Simulation summary

## OH adsorbed on Si-terminated Mo3Si(110)
optB88-vdW//rev-vdW-DF2 results
remark: the same calculation in rev-vdW-DF2 missed its lab check
formation energy with H₂O(g) and H₂(g) as reference states: -0.86 eV

## low-cristobalite SiO₂(101) with 4.9 single silanol groups per square nanometre, reaction O-Sn(NMe2)3* + NH3 → O-Sn(NH2)(NMe2)2* + HNMe2 (co-reactant's ligand exchange; following O-H* + Sn(NMe2)4 → O-Sn(NMe2)3* + HNMe2; the grafted Sn is bonded to one O of the surface), 1.63 nm² cell
r2SCAN+rVV10 results
Bader net atomic charge on the reacting O atom, transition state: -1.54 e
Bader net atomic charge on the reacting Sn atom, transition state: 2.27 e

## bare InAs(110), reaction HfCl4 → HfCl3* + Cl* (dissociative adsorption), 1.57 nm² cell
rev-vdW-DF2//r2SCAN+rVV10 results
remark: r2SCAN+rVV10 missed its lab check on barriers
activation energy from the adsorbed state: 0.52 eV
apparent barrier referenced to separated reactants: -0.45 eV
backward reaction barrier: 0.11 eV
maximum uphill energy along the reaction pathway, from any state to any later one: 0.52 eV

## CH₃CH(CH₃)CHC(CH₃)CH₃ adsorbed on the Ru(101̄1) surface
detailed balance with unit sticking on optB88-vdW//rev-vdW-DF2 results
remark: the same calculation in rev-vdW-DF2 missed its lab check on binding energies
base-10 logarithm of the desorption rate constant in s⁻¹ at 200 °C: 2.9
base-10 logarithm of the desorption rate constant in s⁻¹ at 300 °C: 5.7
base-10 logarithm of the desorption rate constant in s⁻¹ at 400 °C: 7.6

## clean (110) surface of molybdenum, C atom (bonded to O and 2 C, and to Mo of the surface; C-O 1.46 Å, C-C 1.47 to 1.50 Å, C-surface Mo 2.16 Å) of intact adsorbed hexafluoroacetylacetone (enol), coverage 0.89 per nm²
r2SCAN ΔSCF on r2SCAN+rVV10 geometries results
remark: its lab check passed, but had no case like this
Fermi-referenced C 1s XPS binding energy calibrated to a single measured peak: 286.04 eV

## bare Mo(110) versus amorphous Si₃N₄ with 4.3 NH₂ and 4.3 NH per nm², initial uptake of MoCl5 after the inhibitor acetylacetone (enol) (100 Pa; a full layer wherever it stays), precursor at 10 Pa
transition-state theory on r2SCAN+rVV10 (no better than guessing on published processes) results
remark: this method missed its lab check on sticking probabilities; first steps on ideal surfaces, not a film's selectivity; one patch of a glass that a learned potential made; the limits are for a further step that takes 1 s or no time; the slab has a lower form; this approach missed its lab check on selectivity; uptake on Mo(110) is rough; uptake on Si3N4 may be too high
lower bound on log10 of the ratio of uptake rates, Mo(110) to Si₃N₄, at 400 °C: -6.4
lower bound on log10 of the ratio of uptake rates, Mo(110) to Si₃N₄, at 550 °C: 13.7
upper limit of the common logarithm of the uptake rate on Mo(110) divided by that on Si₃N₄, 400 °C: 0.1
upper limit of the common logarithm of the uptake rate on Mo(110) divided by that on Si₃N₄, 550 °C: 35.3

## gaseous WF2⁺, cation of: tungsten difluoride
ωB97M-V//ωB97X-D3(BJ) results
2S+1 (ground state): 4

## gaseous TaCl3Br2, name: dibromotrichlorotantalum
ωB97M-V//ωB97X-D3(BJ) results
remark: not checked against measurements
IP_vert: 10.71 eV
adiabatic ionisation potential (AIP) for forming the rearranged cation: 9.50 eV
EA_vert: 2.55 eV
AEA: 2.85 eV
VDE (anion): 3.10 eV

## amorphous Si2N2O with 1.7 NH2, 3.4 OH and 3.4 NH per nm², reaction N-H* + PH2(tBu) → N-PH2* + isobutane (PH2(tBu) = (tert-butyl)phosphine), 1.18 nm² cell
r2SCAN+rVV10 results
remark: one patch of a glass that a learned potential made; the slab has a lower form
dTS(H–C) of the bond formed in the reaction: 1.72 Å
dTS(P–N) of the bond formed in the reaction: 1.86 Å
N–H separation at the saddle point for the bond that breaks: 1.09 Å
P–C separation at the saddle point for the bond that breaks: 2.48 Å
lower limit of the transition-state imaginary frequency: 600 cm^-1

## solid Ca(tmeda)(C2H12B2N)2 (C2H12B2N has SMILES [BH3-][N+]([BH3-])(C)C), molecular crystal, space group P21/c, 4 formula units per primitive cell
r2SCAN-D4//rev-vdW-DF2 results
remark: the same calculation in rev-vdW-DF2 missed its lab check on differences between like compounds
electronic sublimation energy (no vibrational corrections): 110.4 kJ/mol
ΔH_subl at 298 K (est., static energy less 2RT): 105.4 kJ/mol
D4 contribution to ΔE_sub (static): 68.7 kJ/mol

## otherwise clean mixed-dimer InP(001)-(2×4) surface, reaction H* + H* → H2(g) (recombinative desorption) at the two atoms of one dimer (In-H and P-H), 2.77 nm² cell
r2SCAN+rVV10 results
Bader net atomic charge on the reacting In atom, transition state: 0.51 e
Bader net atomic charge on the reacting P atom, transition state: -0.80 e

## gas-phase reaction cyclo[C(CH2CH3)(SiI3)CHCHCHCH] → cyclo[C(CH2CH3)(SiI2)CHCHCHCH] + I
rev-vdW-DF2//PBE0-D3(BJ) results
remark: not checked against measurements
reaction enthalpy at 298 K: 268.3 kJ/mol